Computed values

Calculations on BaBiO$_2$I (space group Cmcm) with r²SCAN yield a formation energy of -2.07 eV/atom.
With PBEsol, we obtain for ordered MgS$_{0.2}$Te$_{0.8}$ (space group I$\bar{4}$m2) a hole mass (harmonic mean over directions) of 0.458 m_e, a shear modulus (Hill average) of 12.16 GPa, a Young's modulus (Hill average) of 33.05 GPa, an elastic constant C11 of 61.25 GPa and an elastic constant C12 of 26.16 GPa.
With r2SCAN+SOC, we obtain for the Cr-Co-Pd compound CrCoPd$_2$ (space group P4/mmm) a magnetic moment of 1.41 μB/atom.
With LAK, we obtain for Cd4SeO3 (space group P-43m) an energy of mixing from CdSe and CdO in the F-43m structure of 86.90 meV/atom.